Calculated properties

When SiH2OC(CF3)(CHC(CF3)(O)) adsorbed on the Ir (100) facet is calculated with rev-vdW-DF2 (remark: this method missed its lab check), the formation energy, gas references H2O, CH4, SiH4, HF and H2 is 6.10 eV. When oxygen interstitial defect in amorphous In-Ga-Zn oxide of metal composition In:Ga:Zn = 2:3:1 (at a site where it rests at charge 0 as a peroxide ion, with O bonded to Ga at 2.09 Å, In at 2.26 Å, In at 2.42 Å, and O bonded to In at 2.18 Å, In at 2.28 Å, Fermi level at the conduction band minimum, against ½O2) is calculated with r2SCAN (remark: a learned potential made the glass; not checked against measurements, and a related check on crystals missed; one site in one model; includes a lasting rearrangement of the glass), the defect formation energy E^f[X^q] for q = -2 is -1.36 eV. We ran rev-vdW-DF2 on Ni(dmap) adsorbed on Al-terminated Ni2Al3(10-11) (dmap: 1-dimethylamino-2-propoxide) (remark: this method missed its lab check) and found that its formation energy referenced to solid Ni and gas-phase CH4, H2O, NH3 and H2 is 1.63 eV. When CH2CH2I on Br-precovered Mo(110) (5.3 Br/nm²) (1.12 nm² cell) is calculated with r2SCAN+rVV10//rev-vdW-DF2 (remark: the same calculation in rev-vdW-DF2 missed its lab check on clean surfaces; the layer rearranges into a higher form than its reference, and a lower one may exist; an adsorbed state may be short-lived), the reaction energy to form it from the gases CH4, HI and H2 is 1.15 eV and the ΔE_ads relative to the clean surface (positive = weaker adsorption) is 0.22 eV. We ran HSE06 on interstitial H near the interface of amorphous La2O3 on amorphous SiO2 (1.6 Å into the amorphous La2O3 from interface 2, bonded to 1 La + 1 O at charge +1, bonded to 4 La at charge -1, Fermi level at the VBM of amorphous La2O3, against H2 molecules) (remark: one site in one model; includes a wider rearrangement of the stack; not converged with the cell's size; its depth differs with its charge; not checked against measurements) and found that its E^f (q = -1) is 3.03 eV. We ran rev-vdW-DF2 on Zn(C2H5) adsorbed on the Pt(111) surface (remark: this method missed its lab check) and found that its formation energy relative to Zn(s), CH4(g) and H2(g) is 0.16 eV. We ran HISS on a Si vacancy near the interface of SiO2 on Si(111) (7.8 Å into the Si from interface 2, at a site bonded to 4 Si, Fermi level at the VBM of Si, against Si) (remark: one site in one model; a nearby site is lower; a lower state of another sort isn't counted; not checked against measurements) and found that its E^f (q = 0) is 4.64 eV and its E^f (q = -1) is 5.62 eV. We ran RPBE//rev-vdW-DF2 on SiH3SiH2 on Si-terminated NbSi2(10-12) with 3.9 preadsorbed N(CH3)2 per nm² (1.53 nm² cell) (remark: the same calculation in rev-vdW-DF2 missed its lab check on clean surfaces; the surface itself rearranges; the layer rearranges into a higher form than its reference, and a lower one may exist; an adsorbed state may be short-lived) and found that its E_form using SiH4 gas and H2 gas as references is 0.56 eV and its ΔE_ads relative to the clean surface (positive = weaker adsorption) is 1.05 eV. We ran HSE06 (relaxed in HSE06) on interstitial H in amorphous In-Y oxide (In:Y = 5:1) (mean over sites, Fermi level at the conduction band minimum, against ½H2) (remark: a learned potential made the glass; not checked against measurements) and found that its defect formation energy E^f[X^q] for q = +1 is -0.70 eV and its energy of formation at charge -1, taking only the hydride form for charge -1 is 1.07 eV. We ran optB88-vdW//rev-vdW-DF2 on N(CH3)2* on tetragonal MoSi2(110) (Mo/Si termination) (remark: the same calculation in rev-vdW-DF2 missed its lab check) and found that its reaction energy to form it from the gases CH4, NH3 and H2 is 1.00 eV. When the SiHF2 adsorbate on the Si termination of HfSi(210) (axis convention b < c < a) is calculated with optB88-vdW//rev-vdW-DF2 (remark: the same calculation in rev-vdW-DF2 missed its lab check), the reaction energy to form it from the gases HF, SiH4 and H2 is -3.43 eV. When O_i near the a-Al2O3/a-InGaZnO4 interface (0.9 Å into the amorphous Al2O3 from interface 2, bonded to 2 O at charge +2, bonded to 3 Al at charge -2, Fermi level at the VBM of amorphous InGaZnO4, against O2 molecules) is calculated with HSE06 (remark: one site in one model; its depth differs with its charge; not checked against measurements), the E^f (q = +2) is -0.48 eV and the E^f (q = +1) is -0.28 eV. We ran r2SCAN+rVV10//rev-vdW-DF2 on COH on ZrSi2(021) (axes c < a < b), Si termination (remark: the same calculation in rev-vdW-DF2 missed its lab check) and found that its reaction energy to form it from the gases CH4, H2O and H2 is 2.10 eV. We ran HISS on O_i near the a-HfO2/a-InGa3Zn2O8 interface (0.1 Å into the amorphous HfO2 from interface 2, bonded to 1 In + 2 O at charge +2, bonded to 2 Ga + 1 In + 1 Zn at charge -2, Fermi level at the VBM of amorphous InGa3Zn2O8, against O2 molecules) (remark: one site in one model; the defect moves or rebonds away from this site; its depth differs with its charge; not checked against measurements) and found that its E^f (q = +1) is -1.14 eV. When the AlH(acac) adsorbate on the aluminum-terminated NiAl (100) surface (acac: acetylacetonate) is calculated with r2SCAN+rVV10//rev-vdW-DF2 (remark: the same calculation in rev-vdW-DF2 missed its lab check), the formation energy taking Al(s), CH4(g), H2O(g) and H2(g) as the reference states is 1.53 eV. We ran HISS on an interstitial C defect in the near-interface region of an Al2O3/4H-SiC(0001) stack (4.0 Å into the amorphous Al2O3 from interface 2, the C face, (000-1), of 4H-SiC against Al2O3, bonded to 1 Al + 2 O at charge +2, bonded to 5 Al at charge -4, Fermi level at the VBM of 4H-SiC, against graphite) (remark: one site in one model; includes a wider rearrangement of the stack; its depth differs with its charge; not checked against measurements) and found that its E^f (q = -3) is 11.55 eV. We ran r2SCAN+rVV10//rev-vdW-DF2 on Zr(CH3C(CH2)CH3)Br3 adsorbed on Al-terminated D023-ZrAl3(110) (remark: the same calculation in rev-vdW-DF2 missed its lab check) and found that its formation energy taking Zr(s), HBr(g), CH4(g) and H2(g) as the reference states is -3.89 eV. When Ta(CH3OH)(CH3O)3(NH2) adsorbed on (10-11)-oriented ε-TaN terminated by nitrogen atoms is calculated with optB88-vdW//rev-vdW-DF2 (remark: the same calculation in rev-vdW-DF2 missed its lab check), the formation energy referenced to solid Ta and gas-phase CH4, H2O, NH3 and H2 is -3.59 eV. We ran r2SCAN on O_i near the Al2O3/GaAs(001) interface with Ga termination (8.1 Å into the GaAs from interface 2, the lower cation-terminated (001) face of GaAs against Al2O3, bonded to 1 As + 1 Ga at charge 0, bonded to 4 Ga at charge -2, Fermi level at the VBM of GaAs, against O2 molecules) (remark: one site in one model; not checked against measurements) and found that its E^f (q = 0) is -0.98 eV and its E^f (q = -2) is 0.86 eV. When CHCCHCH(O)CC adsorbed on the Rh(100) surface is calculated with RPBE//rev-vdW-DF2 (remark: the same calculation in rev-vdW-DF2 missed its lab check), the reaction energy to form it from the gases CH4, H2O and H2 is 9.12 eV. When interstitial O near the interface of SiO2 on the polar faces of 4H-SiC (0.3 Å into the 4H-SiC from interface 1, the Si face, (0001), of 4H-SiC against SiO2, bonded to 1 C + 1 Si at charge 0, bonded to 4 Si at charge -2, Fermi level at the VBM of 4H-SiC, against O2 molecules) is calculated with HISS (remark: one site in one model; not checked against measurements), the E^f (q = 0) is -1.01 eV. When a near-interface Ge vacancy, SiO2 on relaxed (001) Si0.25Ge0.75 (3.3 Å into the Si0.25Ge0.75 from interface 2, at a site bonded to 3 Ge + 1 Si, Fermi level at the VBM of Si0.25Ge0.75, against Ge) is calculated with HISS (remark: one site in one model; a nearby site is lower; a lower state of another sort isn't counted; not checked against measurements), the E^f (q = 0) is 3.96 eV, the E^f (q = -1) is 4.18 eV and the E^f (q = -2) is 5.15 eV. When NiO(iPr-dad) adsorbed on Ni(111) (iPr-dad: 1,4-diisopropyl-1,4-diazabutadiene) is calculated with RPBE//rev-vdW-DF2 (remark: the same calculation in rev-vdW-DF2 missed its lab check), the formation energy referenced to solid Ni and gas-phase CH4, NH3, H2O and H2 is 10.27 eV. We ran HSE06 (relaxed in HSE06) on interstitial O in amorphous In2O3 (mean over sites, Fermi level at the conduction band minimum, against ½O2) (remark: a learned potential made the glass; not checked against measurements, and a related check on crystals missed) and found that its defect formation energy E^f[X^q] for q = -1 is 0.58 eV and its defect formation energy E^f[X^q] for q = -2 is -0.37 eV. When interstitial H near the Si(001)/Al2O3 interface (0.0 Å into the amorphous Al2O3 from interface 2, the lower (001) face of Si against Al2O3, bonded to 1 Si at charge +1, bonded to 1 Si at charge -1, Fermi level at the VBM of Si, against H2 molecules) is calculated with HISS (remark: one site in one model; not checked against measurements), the E^f (q = +1) is 0.12 eV and the E^f (q = -1) is 0.92 eV. We ran optB88-vdW//rev-vdW-DF2 on C* on Ni-terminated delta-Ni2Si(100), axes b < a < c, pre-covered by 5.7 CO*/nm² (1.05 nm² cell) (remark: the same calculation in rev-vdW-DF2 missed its lab check on clean surfaces) and found that its E_form using CH4 gas and H2 gas as references is 2.97 eV and its ΔE_ads relative to the clean surface (positive = weaker adsorption) is 0.39 eV. When interstitial H near the interface of Al2O3 on Ge(001) (0.3 Å into the Ge from interface 2, the lower (001) face of Ge against Al2O3, bonded to 1 O at charge +1, bonded to 1 O at charge -1, Fermi level at the VBM of Ge, against H2 molecules) is calculated with HSE06 (remark: one site in one model; its rebonding leaves an atom further out short of a bond; not checked against measurements), the E^f (q = 0) is 1.71 eV. We ran r2SCAN+rVV10//rev-vdW-DF2 on CH2CH2I adsorbed on Ru(0001) precovered with 1.9 (MeCp) per nm² (1.59 nm² cell) (remark: the same calculation in rev-vdW-DF2 missed its lab check on clean surfaces; an adsorbed state may be short-lived) and found that its reaction energy to form it from the gases CH4, HI and H2 is 0.79 eV. We ran optB88-vdW//rev-vdW-DF2 on atomic H adsorbed on Al/Co-terminated CoAl(110) precovered with 6.6 AlCl per nm² (0.91 nm² cell) (remark: the same calculation in rev-vdW-DF2 missed its lab check on clean surfaces) and found that its ΔE_f (vs. H2(g)) is -0.55 eV and its ΔE_ads relative to the clean surface (positive = weaker adsorption) is 0.13 eV. We ran r2SCAN+rVV10//rev-vdW-DF2 on CH3CH2CH2 surface species on a Mo5Si3(110) slab with silicon termination (remark: the same calculation in rev-vdW-DF2 missed its lab check) and found that its E_form using CH4 gas and H2 gas as references is 1.45 eV. When V_OH defect (one H inside an O vacancy) in amorphous SnO2 (mean over sites, Fermi level at the conduction band minimum, against ½O2 and ½H2) is calculated with HSE06 (relaxed in HSE06) (remark: a learned potential made the glass; not checked against measurements; some of its traps are shallow in r2SCAN, and may ionise in a larger cell; at some sites another trap is over 1 eV lower), the defect formation energy E^f[X^q] for q = -1 is 4.16 eV. We ran HSE06 on Ga vacancy near the pseudomorphic Al0.5Ga0.5N/GaN(0001) interface (6.2 Å into the GaN from interface 1, the Ga face, (0001), of GaN against Al0.5Ga0.5N, at a site bonded to 4 N, Fermi level at the VBM of GaN, against α-Ga) (remark: one site in one model; the defect moves or rebonds away from this site; a hybrid's energy for a metal is a doubtful reference; not checked against measurements) and found that its E^f (q = +4) is 5.09 eV, its E^f (q = +3) is 5.28 eV and its E^f (q = +2) is 6.19 eV.